Simulation summary

NaGaH3 (C2/m)
functional: DFT-HSE06
formation energy: -0.15 eV per atom

MgCuAs (P4/nmm)
functional: HSEsol
theoretical least direct gap: 0.43 eV
density: 5.58 g/cm³
energy above competing phases: 6 meV/atom

NaPd (P6_3/mmc)
functional: DFT-r2SCAN
theoretical band gap: 0.00 eV

Cu2Cr2O7Cl2 (C2/m), element: Li
functional: DFT-r2SCAN
mean binding energy of Li in the voids: 3.61 eV per atom
mean voltage on filling with Li: 3.61 V
swelling on filling with Li: -2.1 %
Li atoms taken up per formula unit: 1
energy above rivals once filled with Li: 63 meV per atom